Formula; Case; Method; Remark; Nuclear quadrupole coupling constant C_Q of ¹⁷O [MHz]; Quadrupolar asymmetry
non-crystalline In–Ga–Zn oxide with [In]:[Ga]:[Zn] = 3:1:1; O atom (bonded to 3 In and 1 Zn at 2.00 to 2.33 Å), no defects, quench #7; DFT (r2SCAN); "such values missed their lab check; a learned potential made the glass"; 1.15; 0.86